Simulation summary

gallium(III) arsenide (GaAs), gallium-on-arsenic antisite adjacent to a gallium-on-arsenic antisite, charge 0, spin 1, about Cs symmetry, nucleus: Ga with 4 As at 2.45 to 2.47 Å, 6.13 Å from the atom with the most spin
functional: PBEsol on HSE06 geometries
remark: the ground state is unsure; not a gapped ground state in this method
net spin on the atom (in its Voronoi cell): 0.036 electrons

o-hafnia [Pca2₁], yttrium dopant on a hafnium site adjacent to an yttrium dopant on a hafnium site, charge -1, spin 1/2, about C1 symmetry, nucleus: Hf with 7 O at 2.05 to 2.21 Å, 2.12 Å from the atom with the most spin
functional: HSE06 hybrid DFT
remark: this charge is never the stable one; the electron may be partly the host's own
net spin on the atom (in its Voronoi cell): -0.011 electrons
net s spin on the atom (in its PAW sphere): -0.001 electrons
net p spin on the atom (in its PAW sphere): -0.001 electrons
net d spin on the atom (in its PAW sphere): -0.011 electrons

diamond cubic Si [Fd-3m], Au on Si's site next to Sb on Si's site, charge -1, spin 1/2, about Cs symmetry, nucleus: Si with 4 Si at 2.34 to 2.36 Å, 5.82 Å from the atom with the most spin, mean of 2 alike
functional: r2SCAN on HSE06 geometries
net spin on the atom (in its Voronoi cell): 0.015 electrons

4H-SiC [P63mc], vanadium (V, which isn't a vacancy) on Si's site next to a vacancy of C, 4H polytype, charge 0, spin 1/2, on the hexagonal site of C and the hexagonal site of Si, about Cs symmetry, nucleus: V with 3 C at 2.05 Å, part of the defect and with the most spin
functional: HSE06 hybrid DFT
net spin on the atom (in its Voronoi cell): 1.294 electrons
net s spin on the atom (in its PAW sphere): 0.012 electrons
net p spin on the atom (in its PAW sphere): 0.001 electrons
net d spin on the atom (in its PAW sphere): 1.246 electrons

β-silicon nitride, carbon dopant on a nitrogen site adjacent to a silicon-on-nitrogen antisite, charge -1, spin 1/2, on the N site with 3 Si at a mean 1.73 Å and the N site with 3 Si at a mean 1.73 Å, about C1 symmetry, nucleus: Si with 3 N at 1.74 to 1.79 Å and 1 C at 1.86 Å, 2.79 Å from the atom with the most spin
functional: DD-PBE0 on HSE06 geometries
remark: this charge is never the stable one
net spin on the atom (in its Voronoi cell): 0.070 electrons

monoclinic ZrO2 [P21/c], Mg on Zr's site next to Ta on Zr's site, charge -2, spin 1/2, about C1 symmetry, nucleus: Ta with 7 O at 2.00 to 2.25 Å, part of the defect and with the most spin
functional: r2SCAN on HSE06 geometries
net spin on the atom (in its Voronoi cell): 0.573 electrons

HZO (HfZrO₄) [Pc], lanthanum dopant on a hafnium site adjacent to a lanthanum dopant on a zirconium site, polar orthorhombic phase, Hf and Zr in alternate (001) planes, charge -1, spin 1/2, about C1 symmetry, nucleus: La with 8 O at 2.21 to 3.02 Å, part of the defect, 4.71 Å from the atom with the most spin
functional: DD-PBE0 on HSE06 geometries
remark: this charge is never the stable one; the defect's images may have set the spin's place
net spin on the atom (in its Voronoi cell): 0.009 electrons

diamond-cubic Ge [Fd-3m], interstitial vanadium (V, which isn't a vacancy), at the measured lattice, charge +2, spin 3/2, about Td symmetry, nucleus: Ge with 4 Ge at 2.44 to 2.52 Å and 1 V at 2.58 Å, 2.58 Å from the atom with the most spin, mean of 4 alike
functional: HSE06 hybrid DFT
net spin on the atom (in its Voronoi cell): 0.005 electrons
net s spin on the atom (in its PAW sphere): -0.005 electrons
net p spin on the atom (in its PAW sphere): -0.021 electrons
net d spin on the atom (in its PAW sphere): 0.010 electrons